crystal & system & method & remark & result \\
\hline
O2/β-Si3N4(10-10) adsorption system with site densities of 4.5 per nm² for NH2 and 4.5 per nm² for NH & adsorbed as the whole molecule, 0.76 per square nanometre & r²SCAN+rVV10 & at best metastable, as a reacted form is lower in r2SCAN+rVV10 & surface deformation energy 0.00 eV; energy cost of distorting the adsorbate from its free geometry to its adsorbed geometry 0.00 eV; adsorbate-surface interaction energy relative to the deformed fragments -0.17 eV; nonlocal correlation contribution to the adsorption energy (dispersion) -0.11 eV; change in vibrational zero-point energy (ZPE) due to adsorption 0.01 eV; highest harmonic ν̃ of the adsorbate 1620 cm^-1 \\
NO on clean GaN(10-10) & adsorbed as the whole molecule, 1.01 per square nanometre & r²SCAN+rVV10 & - & surface deformation energy 0.57 eV; energy cost of distorting the adsorbate from its free geometry to its adsorbed geometry 1.50 eV; adsorbate-surface interaction energy relative to the deformed fragments -3.13 eV; nonlocal correlation contribution to the adsorption energy (dispersion) -0.14 eV; change in vibrational zero-point energy (ZPE) due to adsorption 0.06 eV; highest harmonic ν̃ of the adsorbate 1034 cm^-1 \\
iPrOH/clean Pt(111) & adsorbed as the whole molecule, 0.94 per square nanometre & r²SCAN+rVV10 & - & surface deformation energy 0.03 eV; energy cost of distorting the adsorbate from its free geometry to its adsorbed geometry 0.04 eV; adsorbate-surface interaction energy relative to the deformed fragments -0.98 eV; nonlocal correlation contribution to the adsorption energy (dispersion) -0.39 eV \\
PH3 adsorbed on fluorinated bixbyite Y2O3(111), with 9.3 F per nm² & coverage 0.52 per nm², intact & r²SCAN+rVV10 & one of several forms of this termination & surface deformation energy 0.05 eV; energy cost of distorting the adsorbate from its free geometry to its adsorbed geometry 0.02 eV; adsorbate-surface interaction energy relative to the deformed fragments -0.58 eV; nonlocal correlation contribution to the adsorption energy (dispersion) -0.13 eV; change in vibrational zero-point energy (ZPE) due to adsorption 0.06 eV; highest harmonic ν̃ of the adsorbate 2449 cm^-1 \\
XeF2 adsorbed on monolayer WS2 (freestanding) & adsorbed as the whole molecule, 0.72 per square nanometre & r²SCAN+rVV10 & - & surface deformation energy 0.00 eV; energy cost of distorting the adsorbate from its free geometry to its adsorbed geometry 0.00 eV; adsorbate-surface interaction energy relative to the deformed fragments -0.27 eV; nonlocal correlation contribution to the adsorption energy (dispersion) -0.19 eV; change in vibrational zero-point energy (ZPE) due to adsorption 0.01 eV; highest harmonic ν̃ of the adsorbate 537 cm^-1 \\
SiMe3(NMe2) adsorbed on bare diamond(100), with symmetric dimers (2×1) & adsorbed as the whole molecule, 0.99 per square nanometre & r²SCAN+rVV10 & a lower magnetic state wasn't used; at best metastable, as a reacted form is lower in r2SCAN+rVV10 & surface deformation energy 0.01 eV; energy cost of distorting the adsorbate from its free geometry to its adsorbed geometry 0.02 eV; adsorbate-surface interaction energy relative to the deformed fragments -0.65 eV; nonlocal correlation contribution to the adsorption energy (dispersion) -0.50 eV \\
BF3 adsorbed on amorphous HfO2 with 6.7 F per nm² & coverage 0.84 per nm², intact & r²SCAN+rVV10 & one small patch, and a learned potential made the glass; the surface is metastable, as it has a lower form & surface deformation energy 0.74 eV; energy cost of distorting the adsorbate from its free geometry to its adsorbed geometry 2.01 eV; adsorbate-surface interaction energy relative to the deformed fragments -4.44 eV; nonlocal correlation contribution to the adsorption energy (dispersion) -0.27 eV; change in vibrational zero-point energy (ZPE) due to adsorption 0.04 eV; highest harmonic ν̃ of the adsorbate 1301 cm^-1 \\
SiMe4 adsorbed on amorphous Al2O3 with 7.2 F per nm² & coverage 0.90 per nm², intact & r²SCAN+rVV10 & one small patch, and a learned potential made the glass; the surface is metastable, as it has a lower form & surface deformation energy 0.14 eV; energy cost of distorting the adsorbate from its free geometry to its adsorbed geometry 0.07 eV; adsorbate-surface interaction energy relative to the deformed fragments -0.80 eV; nonlocal correlation contribution to the adsorption energy (dispersion) -0.28 eV \\
Hf(NMe2)4 adsorbed on amorphous Ta2O5 with 4.7 OH per nm² & adsorbed as the whole molecule, 0.79 per square nanometre & r²SCAN+rVV10 & one small patch, and a learned potential made the glass; the surface is metastable, as it has a lower form; at best metastable, as a reacted form is lower in r2SCAN+rVV10 & surface deformation energy 1.46 eV; energy cost of distorting the adsorbate from its free geometry to its adsorbed geometry 1.11 eV; adsorbate-surface interaction energy relative to the deformed fragments -4.68 eV; nonlocal correlation contribution to the adsorption energy (dispersion) -0.67 eV \\
adsorbed Si2Cl6 on Si(111):Cl with every surface Si site bearing one Cl & adsorbed as the whole molecule, 0.87 per square nanometre & r²SCAN+rVV10 & - & surface deformation energy 0.00 eV; energy cost of distorting the adsorbate from its free geometry to its adsorbed geometry 0.00 eV; adsorbate-surface interaction energy relative to the deformed fragments -0.36 eV; nonlocal correlation contribution to the adsorption energy (dispersion) -0.28 eV \\
aniline adsorbed on hydroxylated MgO(111), with 13.1 bridging OH per nm² & adsorbed as the whole molecule, 1.09 per square nanometre & r²SCAN+rVV10 & - & surface deformation energy 0.19 eV; energy cost of distorting the adsorbate from its free geometry to its adsorbed geometry 0.06 eV; adsorbate-surface interaction energy relative to the deformed fragments -0.86 eV; nonlocal correlation contribution to the adsorption energy (dispersion) -0.35 eV \\
dicobalt hexacarbonyl tert-butylacetylene adsorbed on Ir(111), with a quarter layer of O in fcc hollows (2×2) & adsorbed as the whole molecule, 0.98 per square nanometre & r²SCAN+rVV10 & at best metastable, as a reacted form is lower in r2SCAN+rVV10 & surface deformation energy 0.71 eV; energy cost of distorting the adsorbate from its free geometry to its adsorbed geometry 3.58 eV; adsorbate-surface interaction energy relative to the deformed fragments -6.10 eV; nonlocal correlation contribution to the adsorption energy (dispersion) -1.49 eV \\
ZyALD (CpZr(NMe2)3) on clean Ti(0001) & adsorbed as the whole molecule, 0.84 per square nanometre & r²SCAN+rVV10 & partly dissociated, with a bond stretched by over 18%; may include a change of the slab's magnetic state; the slab's magnetism is unchecked; the slab's magnetism is probably much exaggerated; at best metastable, as a reacted form is lower in r2SCAN+rVV10 & surface deformation energy 1.16 eV; energy cost of distorting the adsorbate from its free geometry to its adsorbed geometry 8.52 eV; adsorbate-surface interaction energy relative to the deformed fragments -13.90 eV; nonlocal correlation contribution to the adsorption energy (dispersion) -1.30 eV \\
acetylacetone (enol) adsorbed on fluorinated wurtzite ZnO(0001), with 5.6 bridging F per nm² & adsorbed as the whole molecule, 0.92 per square nanometre & r²SCAN+rVV10 & the slab has an unscreened polarization field; a bond of the surface opens & surface deformation energy 1.57 eV; energy cost of distorting the adsorbate from its free geometry to its adsorbed geometry 1.48 eV; adsorbate-surface interaction energy relative to the deformed fragments -4.87 eV; nonlocal correlation contribution to the adsorption energy (dispersion) -0.47 eV \\
SiMe3(NMe2) adsorbed on Ge(110), with one H on each top Ge atom & adsorbed as the whole molecule, 0.74 per square nanometre & r²SCAN+rVV10 & - & surface deformation energy 0.00 eV; energy cost of distorting the adsorbate from its free geometry to its adsorbed geometry 0.00 eV; adsorbate-surface interaction energy relative to the deformed fragments -0.43 eV; nonlocal correlation contribution to the adsorption energy (dispersion) -0.32 eV \\
Si(OEt)4 adsorbed on θ-TaN(0001), with a full layer of NH in the places of the next N & adsorbed as the whole molecule, 1.12 per square nanometre & r²SCAN+rVV10 & an idealized termination & surface deformation energy 0.03 eV; energy cost of distorting the adsorbate from its free geometry to its adsorbed geometry 0.03 eV; adsorbate-surface interaction energy relative to the deformed fragments -0.96 eV; nonlocal correlation contribution to the adsorption energy (dispersion) -0.73 eV \\